DFT results

the study of adsorption in HSE06 (starting from r2SCAN's structures) run on (100)-oriented Ti20Li9N30 surface (space group C2) finished: DFT-HSE06 adsorption energy of atomic chlorine = -2.69 eV
the study of adsorption in HSE06 (starting from r2SCAN's structures) run on (0001)-oriented W5Mg3Na2N10 surface (space group R3m) finished: DFT-HSE06 adsorption energy of atomic chlorine = -1.40 eV
the study of adsorption in HSE06 (starting from r2SCAN's structures) run on (110)-oriented ZnMg2 surface (space group Ibam) finished: DFT-HSE06 adsorption energy of atomic chlorine = -1.86 eV, HSE06 adsorption energy of OH = -1.45 eV, HSE06 adsorption energy difference E_ads(Cl) − E_ads(OH) = -0.41 eV